Computed values

According to r2SCANh, triclinic Ga₄Al₅BiSb₆As₂ (space group No. 1) has a calculated band gap of 1.55 eV. According to TASK, BeSiP2 (space group I-42d) has a calculated band gap of 1.84 eV. At the HSE06 level, Ag2HgSiTeS3 (space group Cm) shows a calculated band gap of 1.10 eV. At the r2SCAN+rVV10 level, Cd2SiTe4 (space group Pc) shows a calculated band gap of 1.49 eV. At the HSE06 level, monoclinic AuPO₄ (space group No. 15) shows a calculated band gap of 3.56 eV. According to HSE06, DyTaO4 (space group P2/c) (remark: 4f levels left out) has a calculated band gap of 5.69 eV. According to HSE06, CsInSi7Te12 (space group P1) has a calculated band gap of 2.47 eV. At the HSE06 level, cubic SiO₂ (space group No. 230) shows a calculated band gap of 7.59 eV. When SiO2 (amorphous, fused silica) is measured, the band gap is 9.0 eV (298 K).